{"formula": "Ge3N4", "sg": "P-43m, no. 215", "expt.": "Ge3N4 (γ, spinel, Fd-3m): shear modulus 141 GPa (nanoindentation)", "xc": "r²SCAN", "shear modulus μ [GPa]": 110, "E [GPa]": 273}
{"formula": "GdTiO3", "sg": "Pnma", "xc": "r2SCAN+U", "shear modulus μ [GPa]": 76, "E [GPa]": 200}
{"formula": "Tc2Ta2Cu3LaO12", "sg": "Pn-3, no. 201", "xc": "r2SCAN+U", "shear modulus μ [GPa]": 89, "E [GPa]": 233}
{"formula": "Zr3Be4Si2", "sg": "P-62m", "xc": "r²SCAN", "shear modulus μ [GPa]": 115, "E [GPa]": 270}
{"formula": "AlCoPt2", "sg": "P4/mmm, no. 123", "xc": "r²SCAN", "shear modulus μ [GPa]": 97, "E [GPa]": 253}
{"formula": "NiPdGe", "sg": "P4/nmm", "xc": "r²SCAN", "shear modulus μ [GPa]": 58, "E [GPa]": 157}
{"formula": "Ti8Mg6N7", "sg": "P-31m, no. 162", "xc": "r²SCAN", "shear modulus μ [GPa]": 60.9, "E [GPa]": 154}
{"formula": "W2MgO6", "sg": "C2/c, no. 15", "xc": "r2SCAN+U", "shear modulus μ [GPa]": 110, "E [GPa]": 279}
{"formula": "ZrLuO3F", "sg": "Pc, no. 7", "xc": "r²SCAN", "shear modulus μ [GPa]": 83.8, "E [GPa]": 217}
{"formula": "TaMnN", "sg": "P4/nmm, no. 129", "xc": "r²SCAN", "shear modulus μ [GPa]": 108, "E [GPa]": 275}
{"formula": "Co4CN5", "sg": "P-4m2, no. 115", "xc": "r²SCAN", "shear modulus μ [GPa]": 31, "E [GPa]": 87}
{"formula": "AlMn2TaC2", "sg": "P63/mmc, no. 194", "xc": "r²SCAN", "shear modulus μ [GPa]": 123, "E [GPa]": 301}
{"formula": "Bi2Se3", "sg": "P63/m", "expt.": "Bi2Se3 (R-3m): Young's modulus 58.6 GPa (film, polycrystalline, (00l)-textured, nanoindentation)", "xc": "r2SCAN+rVV10", "shear modulus μ [GPa]": 13, "E [GPa]": 33}
{"formula": "GaCu3Mn2", "sg": "R-3m, no. 166", "xc": "r²SCAN", "shear modulus μ [GPa]": 84, "E [GPa]": 206}
{"formula": "Cu3Co2Y", "sg": "P6/mmm, no. 191", "xc": "GGA-PBEsol", "shear modulus μ [GPa]": 65, "E [GPa]": 170}
{"formula": "BiPb2TlO4", "sg": "Cmm2, no. 35", "xc": "r2SCAN+rVV10", "shear modulus μ [GPa]": 16, "E [GPa]": 41}